DFT results

At the DFT-LDA level, Li2GaAlO4 (#82) shows a lowest optical phonon at the zone centre (negative if imaginary) of 248.6 cm⁻¹.
At the DFT (PBEsol) level, GaAl2As3 (#71) shows a lowest optical phonon at the zone centre (negative if imaginary) of 73.20 cm⁻¹.
According to r2SCAN meta-GGA, Li6YLuAs4 (#12) (biaxial ε_∥ = +2%, (100) plane) has a lowest optical phonon at the zone centre (negative if imaginary) of 78.58 cm⁻¹.
At the DFT (PBEsol) level, MgCu2SiSeTe3 (Cm) (+1.5% biaxial strain in the (001) plane) shows a lowest optical phonon at the zone centre (negative if imaginary) of 44.89 cm⁻¹.
At the EAM (force field) level, Pt5Au (#123) (at a pressure of 10 GPa) shows a lowest optical phonon at the zone centre (negative if imaginary) of 54.37 cm⁻¹.
According to r2SCAN meta-GGA, HfPtPd2 (#123) has a lowest optical phonon at the zone centre (negative if imaginary) of 103.5 cm⁻¹.
At the MACE-MPA-0 (machine-learned potential) level, BaSi2 (#191) (-1% [11-20] uniaxial strain) shows a lowest optical phonon at the zone centre (negative if imaginary) of -100.2 cm⁻¹.
At the HSE06 hybrid DFT level, antiperovskite Mn4N (#221) (at a pressure of 3 GPa) shows a lowest optical phonon at the zone centre (negative if imaginary) of 198.4 cm⁻¹.
At the PET-MAD-S 1.6 (machine-learned potential) level, Mg4ZnS4Te (#44) shows a lowest optical phonon at the zone centre (negative if imaginary) of 54.05 cm⁻¹.
At the DFT-LDA level, CuSe (#59) (at the lattice parameters of CuTe) shows a lowest optical phonon at the zone centre (negative if imaginary) of 79.77 cm⁻¹.
According to HSE06 hybrid DFT, MgSc2Ir (#123) has a lowest optical phonon at the zone centre (negative if imaginary) of 112.9 cm⁻¹.
At the PET-MAD-S 1.6 (machine-learned potential) level, ordered Rb2Se0.5S2.5 (#8) shows a lowest optical phonon at the zone centre (negative if imaginary) of 47.50 cm⁻¹.
According to HSE06 hybrid DFT, SrRu2GeAs (#107) (biaxial ε_∥ = +2%, (001) plane) has a lowest optical phonon at the zone centre (negative if imaginary) of 112.7 cm⁻¹.
At the r2SCAN meta-GGA level, Sc2N (P63mc) (+3.6% biaxial strain in the (11-20) plane) shows a lowest optical phonon at the zone centre (negative if imaginary) of 45.52 cm⁻¹.
At the DFT (PBEsol) level, hexagonal ZrO (#189) shows a lowest optical phonon at the zone centre (negative if imaginary) of 189.7 cm⁻¹.
According to r2SCAN meta-GGA, BaPdCdGa (R3m) (+2% uniaxial strain along [0001]) has a lowest optical phonon at the zone centre (negative if imaginary) of 60.40 cm⁻¹.
According to HSE06 hybrid DFT, TaPd2In (#123) has a lowest optical phonon at the zone centre (negative if imaginary) of 98.58 cm⁻¹.
According to PET-OMAD-S (machine-learned potential), Ag5Al (P4/mmm) (+1.5% uniaxial strain along [100], other dimensions held) has a lowest optical phonon at the zone centre (negative if imaginary) of 54.71 cm⁻¹.
According to rev-vdW-DF2, Tl2O (#164) has a lowest optical phonon at the zone centre (negative if imaginary) of 44.05 cm⁻¹.
According to r2SCAN+D3(BJ), Ta2O5 (#59) has a lowest optical phonon at the zone centre (negative if imaginary) of -29.11 cm⁻¹.
At the r2SCAN meta-GGA level, TaPd5 (#65) shows a lowest optical phonon at the zone centre (negative if imaginary) of 100.0 cm⁻¹.
At the r2SCAN meta-GGA level, Mn4Zn3GaPb4 (#38) (remark: not the ground state) shows a lowest optical phonon at the zone centre (negative if imaginary) of 47.19 cm⁻¹.
According to DFT (PBEsol), In2Ga5AlN8 (P3m1) has a lowest optical phonon at the zone centre (negative if imaginary) of 47.40 cm⁻¹, a mean lattice thermal conductivity at 300 K of 56.37 W/(m K), a lattice thermal conductivity across the c axis at 300 K of 72.17 W/(m K), a lattice thermal conductivity along the c axis at 300 K of 24.78 W/(m K) and a mean lattice thermal conductivity at 300 K with a single isotope of each element of 60.40 W/(m K).
At the DFT (PBEsol) level, ordered AlP0.8As0.2 (#82) shows a lowest optical phonon at the zone centre (negative if imaginary) of 133.7 cm⁻¹, a mean lattice thermal conductivity at 300 K of 38.18 W/(m K), a lattice thermal conductivity across the c axis at 300 K of 38.20 W/(m K), a lattice thermal conductivity along the c axis at 300 K of 38.12 W/(m K), a mean lattice thermal conductivity at 300 K with a single isotope of each element of 38.18 W/(m K) and a mean electronic relative permittivity of 8.565.